At the r2SCAN+rVV10 level, InAlI4 (P21/m) shows a volume of 41 Å³/atom.